Simulation summary

BaAgSi2 (Cmcm) | DFT-r2SCAN | reflection dip wavelength λ_dip: 500 nm | minimum reflectance of the dip: 39 %
Cu₅Mn₂(PO₄)₄(OH)₂ (P1̄) | r2SCAN+U | ΔE_f: -1.84 eV per atom